We ran r2SCAN+rVV10 on RbLiMgPo2 in I-4m2 and found that its E(VB) − E(VB−1) is 0.11 eV.

When Sr2Au6InGa in C2/m is calculated with r2SCAN, the density of states at the Fermi level with spin-orbit coupling is 0.38 per eV per atom.

When Au2Ni15La2 in No. 166 is calculated with r2SCAN, the average La Bader charge is 1.51 e, the average Ni Bader charge is -0.14 e and the average Au Bader charge is -0.50 e.

When CoTlRbBr4 in No. 11 is calculated with r2SCAN+U+rVV10, the magnitude of the Co spin magnetic moment with spin-orbit coupling is 2.58 μB.

When AuNi6Cr in No. 123 is calculated with r2SCAN, the minimum Cr–Ni interatomic distance is 2.48 Å, the Ni–Ni nearest-neighbor distance is 2.48 Å and the minimum Ni–Au interatomic distance is 2.54 Å.

When NdNaFr2Br6 in No. 225 is calculated with r2SCAN+rVV10, the formation enthalpy is -2.1 eV/atom.

We ran r2SCAN on Zn4RhLa5 in No. 123 and found that its formation enthalpy is -0.4 eV/atom.

We ran HSE06 on TiFeCuAl in F-43m and found that its calculated energy gap is 0.0 eV.

We ran HSE06 on HfPdSr2O6 in No. 14 and found that its calculated energy gap is 3.1 eV.

We ran r2SCAN on Au2Mg2La3Si4 in No. 71 and found that its cell volume per atom is 23 A^3/atom.

We ran HSE06 on ZrK2CsCl8 in No. 10 and found that its maximum magnitude of the atomic-sphere moment μ(Cl) is 0.31 μB.

We ran r2SCAN on Co(NH3)6(SeCN)Cl2 in C2/m and found that its bandgap (r2SCAN, SOC not included) is 2.99 eV.